With r²SCAN+rVV10, we obtain for HgCd2Se2S [Cmc2_1, orthorhombic] a lattice thermal conductivity along the a axis at room temperature from the Boltzmann transport equation with r2SCAN of 0.95 W/(m K), a b-axis lattice thermal conductivity at room temperature from the Boltzmann transport equation with r2SCAN of 0.80 W/(m K), a κL,c(300 K) from DFT (r2SCAN) + phonon BTE of 1.08 W/(m K), a Λ at κ_cum/κL = 0.5 (r2SCAN phonon BTE, 300 K) of 12.8 nm, a κL (avg., isotopically pure, 300 K, r2SCAN-BTE) of 0.95 W/(m K) and a proportion of heat-carrying phonon scattering due to four-phonon interactions in an r2SCAN BTE calculation at room temperature of 38.6 %.

With r²SCAN+U, we obtain for Er2Cu9Ti12O36 [P-3, trigonal] a mass density of 5.67 g/cm3 and an energy above the convex hull of competing phases of 13 meV per atom.

With r²SCAN, we obtain for Cu2GaAlSe4 [I-4] a lattice thermal conductivity along the a axis at room temperature from the Boltzmann transport equation with r2SCAN of 6.78 W/(m K), a b-axis lattice thermal conductivity at room temperature from the Boltzmann transport equation with r2SCAN of 6.78 W/(m K), a κL,c(300 K) from DFT (r2SCAN) + phonon BTE of 6.85 W/(m K), a Λ at κ_cum/κL = 0.5 (r2SCAN phonon BTE, 300 K) of 238.1 nm, a κL (avg., isotopically pure, 300 K, r2SCAN-BTE) of 6.85 W/(m K) and a proportion of heat-carrying phonon scattering due to four-phonon interactions in an r2SCAN BTE calculation at room temperature of 14.3 %.

Calculations on the LaAg8Al4(111) surface [I4/mmm, tetragonal] with r²SCAN yield a surface energy of 1.1 J m-2.